We ran HSE06 hybrid DFT on oxygen vacancy in amorphous In–Ga–Zn–O (In:Ga:Zn = 3:1:2) (N = 168 atoms, sample 5, E<sub>F</sub> − E<sub>CBM</sub> = 0, with respect to ½O<sub>2</sub>) (remark: a learned potential made the glass; not checked against measurements) and found that its formation energy at the most stable site (charge +2) is 1.90 eV and its formation energy at the most stable site (charge 0) is 2.40 eV.